1. B4 Ir5 Sc2 in Fmmm, orthorhombic, neutral vacancy on the boron sublattice (V_{B}), 33-atom cell, from the pure elements: DFT (r2SCAN) defect formation energy 1.07 eV
2. YCuAl in P-62m, neutral Al vacancy, 27-atom cell, from the pure elements: DFT (r2SCAN) defect formation energy 2.19 eV
3. TaNb2VN4 in P3m1, neutral Nb vacancy (site 2 of 2), 32-atom cell, from the pure elements: SOGGA (remark: doubtful: it includes the strain energy of another functional's geometry) defect formation energy 4.37 eV
4. Hg3 S2 Se2 Zn1 in Cmm2, orthorhombic, neutral vacancy on the sulfur sublattice (V_{S}), 32-atom cell, from the pure elements: SevenNet-l3i5 (machine-learned potential) defect formation energy 1.48 eV
5. Co5 Nb1 Ru1 W1 in Pmm2, orthorhombic, neutral vacancy on the tungsten sublattice (V_{W}), 32-atom cell, from the pure elements: DFT (PBEsol) defect formation energy 3.66 eV
6. Au1 In2 Pd9 in P4/mmm, tetragonal, neutral vacancy on the indium sublattice (V_{In}), 24-atom cell, from the pure elements: LAK (remark: doubtful: it includes the strain energy of another functional's geometry) defect formation energy 2.26 eV
7. Ce1 Ge2 Ru2 in I4/mmm, tetragonal, neutral vacancy on the cerium sublattice (V_{Ce}), 25-atom cell, from the pure elements: AM05 (remark: doubtful: it includes the strain energy of another functional's geometry) defect formation energy 4.70 eV
8. W2MoGe2Si4 in I4mm, neutral W-on-Ge antisite (next to 4 Mo, 5 Si and 1 W), 36-atom cell, from the pure elements: DFT (PBEsol) defect formation energy 2.95 eV
9. Cd1 Hg5 Te6 in P3m1, trigonal, neutral vacancy on the mercury sublattice (V_{Hg}) (site 4 of 5), 36-atom cell, from the pure elements: DFT (PBEsol) (remark: doubtful) defect formation energy 1.48 eV
10. As1 Bi1 Pd5 in P4/mmm, tetragonal, neutral arsenic-on-bismuth antisite defect (As_{Bi}), 28-atom cell, from the pure elements: DFT (r2SCAN) defect formation energy 0.31 eV
11. O4 Ti1 V1 in Pmc2_1, orthorhombic, neutral vacancy on the titanium sublattice (v_{Ti}), 24-atom cell, from the pure elements: DFT (PBEsol) defect formation energy 8.26 eV
12. As1 Ir1 O1 Y1 in P4/nmm, tetragonal, neutral nitrogen interstitial (N_{i}), 32-atom cell, from the pure elements: r2SCAN+SOC (remark: doubtful: it includes the strain energy of another functional's geometry) defect formation energy 1.49 eV
13. PbSnS2 in C2/m, neutral Sn vacancy (site 3 of 3), 48-atom cell, from the pure elements: hybrid DFT (HSE06) (remark: doubtful: it includes the strain energy of another functional's geometry) defect formation energy 0.71 eV
14. La2 Pd5 Pt1 in Pbam, orthorhombic, neutral lanthanum-on-palladium antisite defect (La_{Pd}) (site 1 of 3), 32-atom cell, from the pure elements: SevenNet-l3i5 (machine-learned potential) defect formation energy 0.65 eV
15. Ag1 Cs1 Mg1 Se2 in C2/m, monoclinic, neutral vacancy on the magnesium sublattice (V_{Mg}), 30-atom cell, from the pure elements: LAK (remark: doubtful: it includes the strain energy of another functional's geometry) defect formation energy 4.15 eV
16. Mo6 Nb1 W1 in P4/mmm, tetragonal, neutral niobium-on-tungsten antisite defect (Nb_{W}), 32-atom cell, from the pure elements: PET-OMAD-S (machine-learned potential) defect formation energy -0.31 eV
17. In2 Pd3 S2 in R-3m, rhombohedral, neutral vacancy on the sulfur sublattice (V_{S}), 28-atom cell, from the pure elements: hybrid DFT (HSE06) (remark: doubtful: it includes the strain energy of another functional's geometry) defect formation energy 1.85 eV
18. As5 B2 Ga2 In1 in Cm, monoclinic, neutral vacancy on the arsenic sublattice (V_{As}) (site 3 of 5), 30-atom cell, from the pure elements: DFT (PBEsol) (remark: doubtful: it relaxed to a cell whose proportions differ from the given one's by over 8%) defect formation energy 2.98 eV
19. Be1 Cu2 Ge1 Te4 in I-4, tetragonal, neutral germanium interstitial (Ge_{i}), 40-atom cell, from the pure elements: optPBE-vdW (remark: doubtful: it includes the strain energy of another functional's geometry) defect formation energy 1.86 eV
20. Al3 Co3 Cu1 Ru1 in P4mm, tetragonal, neutral vacancy on the aluminum sublattice (V_{Al}) (next to 5 Al, 5 Co and 4 Ru), 32-atom cell, from the pure elements: hybrid DFT (HSE06) (remark: doubtful: it includes the strain energy of another functional's geometry) defect formation energy 3.76 eV
21. Pd1 Sb4 Si2 Ti8 in C2, monoclinic, neutral oxygen interstitial (O_{i}), 30-atom cell, from the pure elements: MS-B86bl (remark: doubtful: it includes the strain energy of another functional's geometry) defect formation energy -2.38 eV
22. F5 Hg2 Rb1 in Immm, orthorhombic, neutral vacancy on the rubidium sublattice (V_{Rb}), 32-atom cell, from the pure elements: DFT (r2SCAN) defect formation energy 6.18 eV
23. Na1 P1 Rb2 in P6_3/mmc, hexagonal, neutral vacancy on the phosphorus sublattice (V_{P}), 32-atom cell, from the pure elements: DFT (r2SCAN) defect formation energy 2.95 eV
24. Ag1 F4 Rh1 in P2_1/c, monoclinic, neutral fluorine interstitial (F_{i}), 24-atom cell, from the pure elements: r2SCAN+D3(BJ)-ATM defect formation energy -0.17 eV